Calculated properties

DFT-r2SCAN predicts that W (bcc) sigma-5 (210)[001] symmetric tilt boundary containing Cl (one solute atom per 0.90 nm²) (remark: this method missed its lab check) has an impurity segregation energy from substitutional solution in bulk tungsten, energetically most favourable site (negative if bound) of -3.38 eV.